Computed values

SnSb$_{2}$Te$_{4}$, isolated sheet
functional: PBEsol
lattice parameter a: 4.290 Å
geometric thickness (center to center of the outermost atoms): 10.99 Å

rhombohedral MgScAlO$_{4}$ [R3m, No. 160], lead substituting for aluminum (Pb$_{\mathrm{Al}}$), 1 of 4 replaced
functional: PBEsol
remark: doubtful: it includes the strain energy of another functional's geometry
substitutional energy: 7.64 eV

hexagonal BN [P-6m2, No. 187], isolated sheet, 1 ML
functional: optB88-vdW
E$_{vac}$ − E$_{VBM}$: 6.00 eV

hexagonal TaWMo$_{2}$Se$_{8}$ [P-6m2, No. 187], neutral tungsten-on-molybdenum antisite defect (W$_{\mathrm{Mo}}$), 36-atom simulation cell
functional: PBE+D3(BJ)
average nearest-neighbor outward relaxation at the defect site: 0.002 Å
largest host-atom relaxation distance: 0.005 Å

CuPt-ordered GaAlAs$_{2}$ [R3m, No. 160], (11-20) face, t$_{film}$ = 4.0 Å
functional: PBE
remark: doubtful: it includes the strain energy of another functional's geometry
specific surface energy: 0.51 J/m²

trigonal TaNbN [P3m1, No. 156]
functional: PBEsol
bulk modulus B: 269 GPa

cubic Nb$_{3}$Au [Pm-3n, No. 223], nickel substituting for gold (Ni$_{\mathrm{Au}}$), 1 of 8 replaced
functional: PBEsol
lattice parameter a: 5.154 Å
mean distance between the dopant and its 12 nearest neighbours: 2.817 Å
change in average atomic volume: -0.938 %

LaB12 [Fm-3m]
functional: r2SCAN
electronic density of states near the Fermi level (within about 0.4 eV): 0.082 states/eV per atom

HfNi2Si2 [I4/mmm]
functional: PET-OMAD-S (machine-learned potential)
atomic volume: 13.3 Å^3/atom

tetragonal BaAu$_{2}$O$_{4}$ [I4$_{1}$/a, No. 88]
functional: PBE0
computed largest spacing between adjacent energy levels near the Fermi level: 3.886 eV
computed occupied-unoccupied gap: 3.886 eV

tetragonal YPt$_{2}$Si$_{2}$ [P4/nmm, No. 129], neutral platinum vacancy (V$_{\mathrm{Pt}}$) (5-fold site), 30-atom simulation cell
functional: PBEsol
average nearest-neighbor outward relaxation at the defect site: -0.270 Å
largest host-atom relaxation distance: 0.302 Å

ZnTe, (110) face, t$_{film}$ = 19.3 Å
functional: PW91
computed direct band gap: 1.593 eV
measured: bulk ZnTe (cubic, F-43m): band gap 2.26 eV (300 K)